Calculated properties

crystal	symmetry	case	theory	remark	result
an O vacancy holding one H in amorphous In-Si-Zn oxide (In:Si:Zn = 3:1:2)	-	charge +1, with H bonded to In at 1.88 Å, In at 2.05 Å, and 2.67 Å from the nearest O	r2SCAN meta-GGA	a learned potential made the glass; this method's wavenumbers just missed their lab check	top harmonic frequency among the H vibrations 1316 cm^-1; net Bader charge of H -0.47 e
4H-SiC	-	(P(Si)–Ti(Si)) defect complex, 4H polytype, charge 0, spin 1/2, on the quasi-cubic site of Si and the quasi-cubic site of Si, about C1 symmetry, nucleus: Ti with 4 C at 2.02 to 2.11 Å, part of the defect and with the most spin	DD-PBE0 on HSE06 geometries	transition-metal guests' couplings missed their lab check; the orbital term is left out, and may be large	A_dip(⁴⁷Ti) (A∥ = A_iso + 2A_dip) 11.2 MHz
H_i near SiO₂/4H-SiC on the polar (0001) and (0001̄) faces (model 3)	-	0.1 Å into the amorphous SiO2 from interface 2, the C face, (000-1), of 4H-SiC against SiO2, bonded to 1 C at charge +1, bonded to 1 Si at charge -1	HSE06 hybrid DFT	one site in one model; a metastable level; its depth differs with its charge; this method missed its lab check; includes rebonding	mass-weighted structural difference between the equilibrium geometries in charge states 0 and -1 9.9 amu^½ Å
CH₃CHNCH₃–NiSi(010) adsorption system (nickel/silicon surface termination, Miller indices in the b < a < c setting)	-	-	detailed balance with unit sticking on r2SCAN+rVV10//rev-vdW-DF2	the same calculation in rev-vdW-DF2 missed its lab check on binding energies	base-10 logarithm of the desorption rate constant in s⁻¹ at 200 °C -8.3; base-10 logarithm of the desorption rate constant in s⁻¹ at 300 °C -3.7; base-10 logarithm of the desorption rate constant in s⁻¹ at 400 °C -0.4
ordered Hf₀.₅Zr₀.₅O₂	#7	(La(Hf)–Ta(Hf)) defect complex, polar orthorhombic phase, Hf and Zr in alternate (001) planes, charge -1, spin 1/2, about C1 symmetry, nucleus: O with 1 Hf at 2.12 Å, 2 Zr at 2.15 to 2.23 Å and 1 Ta at 2.23 Å, 2.23 Å from the atom with the most spin	HSE06 hybrid DFT	-	¹⁷O HFC principal value A_ii (lowest in magnitude) 2.84 MHz; ¹⁷O A-tensor eigenvalue of intermediate magnitude 3.78 MHz; ¹⁷O A-tensor eigenvalue of largest magnitude -6.57 MHz; core-polarization contribution to the ¹⁷O isotropic hyperfine coupling constant 1.59 MHz
reaction Ni(EtCp)2(g) + 37/2 O2(g) → Ni(s) + 14 CO2(g) + 9 H2O(g)	-	-	ωB97M-V with measured sublimation enthalpies	this method missed its lab check	enthalpy change of the reaction at 298 K -80.09 eV
polar o-HfO₂ with 6.25% of the cations replaced by Sc and 1.56% of the O sites left vacant as compensation	-	uniform switching through the tetragonal structure, (001) film, ε_biax = -2%, one quasirandom Hf₃₀Sc₂O₆₃ cell	DFT (PBEsol)	not checked against measurements	transition-state energy for polarization switching, relative to the initial polar state 62.0 meV per formula unit; energy of the switched state referenced to the as-built state, dopants staying on the same sites 5.9 meV per formula unit; switched charge density along c divided by two (P_s) 56.3 μC cm⁻²
GaAl7N8	Cm	Mn on Al's site, an ordered alloy, on the 4b site with 4 N neighbours at a mean 1.89 Å	HSE06 hybrid DFT	this method missed its lab check on levels	PL FWHM (300 K, electron capture, initial charge 0) 0.66 eV
cubic GaAs	#216	As-core undissociated 60° dislocation with Zn on the Ga site,, Burgers vector 1/2⟨110⟩, line along ⟨110⟩, glide plane (111), core structure: glide set, with a 5/7 ring and a single period, one defect per 16.0 Å of line	r2SCAN meta-GGA	not checked against measurements; includes the potential of a charged line, which depends on the cell	Fermi level above the bulk VBM at which the defect at the core changes between charge states +1 and -1 0.37 eV
the reaction CH3CH(CH3)CH3* → CH3C(CH3)CH3* + H* on Al/Ru-terminated RuAl(110)	-	-	rev-vdW-DF2	-	r(C···H) of the scissile bond in the transition structure 1.59 Å; absolute value of the transition-state imaginary frequency, frozen slab 877 cm^-1; net Bader charge of the adsorbate at the transition state -0.19 e; ZPE correction to the forward barrier -0.15 eV
diffusion of the interstitial O along the coincidence interface of Al3Sc(111) with N-terminated wurtzite AlN(000-1)	-	periodic interface cell with 4:13 surface cells, 13.9° between the lattices, AlN strain 3.2% × 3.2%	r2SCAN meta-GGA	this method missed its lab check; an idealized interface	segregation energy of the defect from the Al₃Sc lattice interior (negative = trapped at the boundary) -1.90 eV
hydroxylated α-Al₂O₃(0001) surface with 15.3 bridging OH groups per nm²	-	band of the O-H stretch of hydrogen-bonded OH bonded to two Al (one mode per cell) at the reacting site after the step O-H* + SiH3(NSi2H6) → O-SiH3* + disilazane, cell covering 1.4 square nanometres	DFT (PBEsol)	not checked against measurements; the product may have lower forms; rough, from few k-points	in-plane IR intensity per cell (x + y) 140 km/mol
the aqueous cleavage of the Si-H bond of Si-H at a corner of a ten-atom cage cut from silicon and capped with H, as on a (111) face (a cluster model of silicon) by OH⁻ with N(CH3)4⁺	-	3 further explicit waters, etchant at 1 mol/L, its parts already together, associative path	r2SCAN-D4/SMD//B3LYP-D4	this method missed its lab check; in ωB97M-V/SMD it lies below a neighboring minimum, so is no barrier from that side	TS3 free energy referenced to the free reactants (H transfer, 25 °C) 41.8 kJ/mol
Si2CN4	Aea2	Cr on Si's site	HSE06 hybrid DFT	the carriers may be the host's own; a charge may not be stable; this method missed its lab check	lowest charge state that is stable -2 e
layered hexagonal (held flat) Zn0.67Mg0.33O with Ga on 8.33% of the cation sites and compensating vacancies on 4.17% of the cation sites	-	stress-free, one quasi-random Zn26Mg16Ga4O48 cell	r2SCAN+rVV10	-	effective coordination number (ECN) of O 4.4; mean bond length of oxygen atoms 2.013 Å
2H-MoS₂	#194	(C(S)–Ti(Mo)) defect complex, 2H polytype, at the measured lattice, charge 0, Cs symmetry, local vibrational mode: the highest of 3	r2SCAN meta-GGA	-	mode kinetic energy fraction on the defect C 0.89; squared amplitude of the normalized mass-weighted eigenvector on a Mo atom 1.99 Å from the defect C 0.06; squared amplitude of the normalized mass-weighted eigenvector on a Mo atom 2.00 Å from the defect C 0.03; polar angle θ of the displacement relative to c (defect C) 88 deg
bare Re(0001)	-	ordered monolayer of the carboxylic acid C7H6O2 (R-COOH → RCOO* + ½ H2, R = phenyl), 4.36 molecules per nm², 2 per cell	BEEF-vdW on rev-vdW-DF2 geometries	not checked against measurements	surface work function prior to functionalisation 5.23 eV
Si	-	(Te(Si)–Oᵢ) defect complex, charge +1, spin 1/2, about Cs symmetry, nucleus: Si with 3 Si at 2.33 to 2.34 Å and 1 Te at 2.58 Å, 4.44 Å from the atom with the most spin	PBEsol on HSE06 geometries	probably depends on the cell's size	net spin within the atom's Voronoi cell 0.053 electrons
monoclinic Sn₄Ni₃	#12	Ni3Sn4-type structure, axes b < c < a, β = 105°, in shear on (001) along [010], other stresses relaxed	r2SCAN meta-GGA	this method missed its lab check	ideal shear strength (first maximum of the true stress) 9.11 GPa; ratio of ideal shear strength to shear modulus 0.136
amorphous InGaZnO4 of low density (5.24 g/cm³)	-	O atom (bonded to 1 In and 2 Ga; 2.61 Å from the defect) at an O vacancy with one H 3.1 Å away (charge -1; as H on metal; the missing O was bonded to 1 In, 2 Ga and 1 Zn; the metals nearest to the vacant site are Zn at 1.6 Å, In at 2.0 Å, Ga at 2.3 Å, In at 3.2 Å and Ga at 3.4 Å)	HSE06 on r2SCAN geometries	such values missed their lab check; a learned potential made the glass; it may ionize in a larger cell; metals trap two of the electrons, and in HSE06 such forms are almost never as stable as charge +1; the sign means little, as η is near 1	¹⁷O quadrupole coupling constant (C_Q) 4.97 MHz
COOH on Ru(0001) with 1.3 chd nm⁻² preadsorbed	-	1.59 nm² cell, chd: 1,3-cyclohexadiene	optB88-vdW//rev-vdW-DF2	the same calculation in rev-vdW-DF2 missed its lab check on clean surfaces; the search may have missed a lower arrangement of the layer; the clean surface's cell may differ in width	shift in adsorption energy vs. the clean surface (positive if weaker) -0.07 eV
near-interfacial O_i defect in a SiO₂/Si₃N₄ stack	-	1.4 Å from interface 2 in a-Si₃N₄, bonded to 2 Si for q = +2 and to 2 Si for q = -2	TASK	one site in one model; one charge is only metastable; the glass itself may hold the carrier; includes a wider rearrangement of the stack; the defect moves or rebonds away from this site; not converged with the cell's size; its depth differs with its charge; the same calculation in HSE06 missed its lab check	Fermi level above the amorphous Si₃N₄ VBM at which charge states +2 and +1 have equal formation energy -0.23 eV
(110) surface of aluminum, initially bare, with 8.9 fluorine atoms added per square nanometer	-	recoil ejection of AlF from the surface, recoil of 6.032 eV along the outward normal given to the entire AlF group with the ligands it shares with neighbours, 7 Al–Al and 1 F–Al surface bonds, Al 4.31 Å beneath the top atom, cell area 0.90 nm², 0 K, one trajectory	r2SCAN molecular dynamics	-	maximum substrate atom displacement at the moment of AlF escape 2.95 Å
NiSi2	Fm-3m	K migration by the vacancy mechanism, on Si's site, paired with a vacancy of Si	PBEsol on r2SCAN geometries	the same calculation in r2SCAN missed its lab check	Q at fixed vacancy concentration 0.44 eV